DFT results

| crystal | space group | case | method | formation enthalpy [eV] |
|---|---|---|---|---|
| monoclinic Pd2In | C2/m, #12 | B_i^{×}, 36-site supercell, μ_Pd at the Pd-rich limit | PBEsol | 0.86 |